Li₂LaBO₄ (I4̄2m) by r2SCAN => atomic volume 9.9 A^3/atom
CsSrRu₄As₄ (P4/mmm) by r²SCAN+rVV10 => atomic volume 21.7 A^3/atom